Q: What does ωB97M-V without VV10//ωB97X-D3(BJ) give for gaseous Ti(SH)2 (name: bis(sulfanyl)titanium) (remark: not checked against measurements)?
A: The average static electronic dipole polarizability is 13.8 Å³.

Q: What does ωB97M-V without VV10//ωB97X-D3(BJ) give for gaseous MoCl3I (name: trichloroiodomolybdenum) (remark: not checked against measurements)?
A: The average static electronic dipole polarizability is 18.6 Å³.

Task: estimate the ωB97M-V without VV10//ωB97X-D3(BJ) result for gaseous GaCl2(NH2) (name: amidodichlorogallium) (remark: not checked against measurements).
Answer: average static electronic dipole polarizability 9.50 Å³

Q: What does ωB97M-V without VV10//ωB97X-D3(BJ) give for gaseous YMe2 (name: dimethylyttrium) (remark: not checked against measurements)?
A: The average static electronic dipole polarizability is 20.3 Å³.

Q: What does ωB97M-V without VV10//ωB97X-D3(BJ) give for gaseous Mo(CF3)F5 (name: pentafluoro(trifluoromethyl)molybdenum) (remark: not checked against measurements)?
A: The average static electronic dipole polarizability is 9.66 Å³.

Q: What does ωB97M-V without VV10//ωB97X-D3(BJ) give for gaseous BF3(NHMe2) (name: (dimethylamine)trifluoroboron) (remark: not checked against measurements)?
A: The average static electronic dipole polarizability is 7.54 Å³.

Task: estimate the ωB97M-V without VV10//ωB97X-D3(BJ) result for gaseous CCl3I (name: trichloroiodomethane) (remark: not checked against measurements).
Answer: average static electronic dipole polarizability 13.3 Å³

Task: estimate the ωB97M-V without VV10//ωB97X-D3(BJ) result for gaseous CFClI (name: chlorofluoroiodomethyl radical) (remark: not checked against measurements).
Answer: average static electronic dipole polarizability 9.46 Å³

Task: estimate the ωB97M-V without VV10//ωB97X-D3(BJ) result for gaseous MoO2Cl(NEtMe) (name: chloro(ethylmethylamido)dioxomolybdenum) (remark: not checked against measurements).
Answer: average static electronic dipole polarizability 15.9 Å³

Q: What does ωB97M-V without VV10//ωB97X-D3(BJ) give for gaseous Nb(NtBu)Br2 (name: dibromo(tert-butylimido)niobium) (remark: not checked against measurements)?
A: The average static electronic dipole polarizability is 22.0 Å³.

Q: What does ωB97M-V without VV10//ωB97X-D3(BJ) give for gaseous BrF (name: bromine monofluoride) (remark: not checked against measurements)?
A: The average static electronic dipole polarizability is 3.60 Å³.

Task: estimate the ωB97M-V without VV10//ωB97X-D3(BJ) result for gaseous Te(OH)(OMe) (name: hydroxo(methoxo)tellurium) (remark: not checked against measurements).
Answer: average static electronic dipole polarizability 9.18 Å³

Q: What does ωB97M-V without VV10//ωB97X-D3(BJ) give for gaseous MoCl(PMe3)2 (name: chlorobis(trimethylphosphine)molybdenum) (remark: not checked against measurements)?
A: The average static electronic dipole polarizability is 29.3 Å³.

Q: What does ωB97M-V without VV10//ωB97X-D3(BJ) give for gaseous SO2I2 (name: diiododioxosulfur) (remark: not checked against measurements)?
A: The average static electronic dipole polarizability is 15.2 Å³.

Task: estimate the ωB97M-V without VV10//ωB97X-D3(BJ) result for gaseous B(SMe)3 (name: tris(methanethiolato)borane) (remark: not checked against measurements).
Answer: average static electronic dipole polarizability 17.5 Å³

Q: What does ωB97M-V without VV10//ωB97X-D3(BJ) give for gaseous RuI(CO) (name: carbonyliodoruthenium) (remark: not checked against measurements; a ground state's spin is unsure)?
A: The average static electronic dipole polarizability is 14.1 Å³.

Task: estimate the ωB97M-V without VV10//ωB97X-D3(BJ) result for gaseous MoMe(CO)2 (name: dicarbonyl(methyl)molybdenum) (remark: not checked against measurements).
Answer: average static electronic dipole polarizability 13.6 Å³

Task: estimate the ωB97M-V without VV10//ωB97X-D3(BJ) result for gaseous RhH(OAc)2 (name: bis(acetato)hydridorhodium) (remark: not checked against measurements).
Answer: average static electronic dipole polarizability 14.3 Å³

Q: What does ωB97M-V without VV10//ωB97X-D3(BJ) give for gaseous FeI(CO)4 (name: tetracarbonyliodoiron) (remark: not checked against measurements)?
A: The average static electronic dipole polarizability is 18.5 Å³.

Q: What does ωB97M-V without VV10//ωB97X-D3(BJ) give for gaseous Te(NH2)2 (name: diamidotellurium) (remark: not checked against measurements)?
A: The average static electronic dipole polarizability is 8.93 Å³.

Task: estimate the ωB97M-V without VV10//ωB97X-D3(BJ) result for gaseous SiF3(acac) (name: (acetylacetonato)trifluorosilane) (remark: not checked against measurements).
Answer: average static electronic dipole polarizability 13.6 Å³

Q: What does ωB97M-V without VV10//ωB97X-D3(BJ) give for gaseous InMe2(CH2Ph) (name: (benzyl)dimethylindium) (remark: not checked against measurements)?
A: The average static electronic dipole polarizability is 21.9 Å³.

Task: estimate the ωB97M-V without VV10//ωB97X-D3(BJ) result for gaseous SnH2(OMe2) (name: (dimethyl ether)dihydridotin) (remark: not checked against measurements).
Answer: average static electronic dipole polarizability 12.3 Å³

Q: What does ωB97M-V without VV10//ωB97X-D3(BJ) give for gaseous TaF5(CO) (name: carbonylpentafluorotantalum) (remark: not checked against measurements)?
A: The average static electronic dipole polarizability is 7.86 Å³.